r²SCAN gives an O atom (bonded to 3 In; 2.71 Å from the defect) at an O vacancy holding one H (charge -1; as H on metal; the missing O was bonded to 3 In; nearest metals In at 1.8 Å, In at 2.2 Å, In at 2.2 Å, In at 2.9 Å and In at 3.6 Å) in non-crystalline In–Ga–Zn oxide with [In]:[Ga]:[Zn] = 10:1:1 (remark: not checked against measurements; a learned potential made the glass; it may ionize in a larger cell; metals trap two of the electrons, and in HSE06 such forms are almost never as stable as charge +1; without the cell's charged background, about 0.2 eV higher per unit of positive charge; with the core hole its sign may differ) an initial-state O 1s core-level binding energy shift relative to the O average in the defect-free film of 0.28 eV and an O 1s binding energy shift without final-state effects, relative to the same atom in the absence of the defect of -0.24 eV.
r²SCAN predicts that an O atom (neighbours Ga at 1.85 Å (which has 5 O), Ga at 1.85 Å (5 O), In at 2.07 Å (5 O); 3.45 Å from the defect) at interstitial H (charge -1; as H on metal; nearest metals In at 1.8 Å, Ga at 2.2 Å, Ga at 2.5 Å, Ga at 2.7 Å and In at 2.8 Å) in amorphous In-Ga-Zn oxide (In:Ga:Zn = 1:4:1) (remark: not checked against measurements; a learned potential made the glass; usually not the lowest form at this charge; includes a lasting rearrangement of the glass; without the cell's charged background, about 0.2 eV higher per unit of positive charge; with the core hole its sign may differ) has an initial-state O 1s core-level binding energy shift relative to the O average in the defect-free film of -0.28 eV and an O 1s binding energy shift without final-state effects, relative to the same atom in the absence of the defect of -0.52 eV.
rev-vdW-DF2 gives the decomposition of surface-bound N2H4 to surface-bound NH2NH and H on Ru(0001) with 5.9 coadsorbed O atoms per nm² (A = 1.02 nm²) a stretched N-H bond length in the TS geometry (bond breaking) of 1.56 Å, an abs(ν_imag) at the TS, rigid slab of 1030 cm⁻¹, a net Bader charge on the adsorbate in the activated complex of -0.10 e and a ΔE_ZPE‡ for the forward reaction of -0.26 eV.
optB88-vdW on rev-vdW-DF2 geometries predicts that an ordered monolayer of the carboxylic acid C13H10O2 (R-COOH → RCOO* + H*, R = biphenyl-4-yl, H* on a surface anion) on adsorbate-free rutile-type SnO2(110) (areal density 4.66 nm⁻², 2-molecule supercell) (remark: this kind of calculation missed its lab check; sensitive to the slab's thickness; such changes were mostly too negative; not every molecule is bonded to the surface; protons moved, so the layer isn't quite the equation's product) has a ΔWF upon coating (vacuum-level offset, band bending not included) of -2.84 eV.